First-principles data

ordered Mg₀.₇₅Cd₀.₂₅O (space group Pmmm, orthorhombic) by DFT (PBEsol) → total (electronic + ionic) dielectric constant 16.9
MgZnSSe (space group R3m), at 1.5 GPa by DFT (PBEsol) → total (electronic + ionic) dielectric constant 8.2
Al₂S₂Te (space group I4₁md, tetragonal) by r2SCAN+D4 → total (electronic + ionic) dielectric constant 7.4
ordered Mg₀.₅Hg₀.₅Te (space group Pmn2₁, orthorhombic) by DFT (PBEsol) (remark: doubtful) → total (electronic + ionic) dielectric constant 13.9